Q: What does HISS give for a threefold-coordinated Ga with a dangling bond, bonded to two As and one O, near the interface of Al2O3 on the cation-terminated In0.5Ga0.5As(001) surface (0.5 Å into the In0.5Ga0.5As from interface 2, the lower cation-terminated (001) face of In0.5Ga0.5As against Al2O3, total charge 0, reaction: among the atoms of Ga-H + H′2, a step that breaks In-H and H-H and forms Ga-H, In-O and H-H) (remark: one path at one site in one model; not checked against measurements)?
A: The final-state energy relative to the isolated neutral passivated site and gas-phase H2 is 0.21 eV.